DFT results

MgO: MgO with 2 B, 1 C and 1 O added, and 2 Mg removed, in charge state +1, structure 6df9f4; PBEsol; total energy change from the initial state: -3.07 eV
(001) SnNa₂O₂ surface [C2/m, monoclinic]; vdW-DF-cx; surface energy: 0.30 J/m2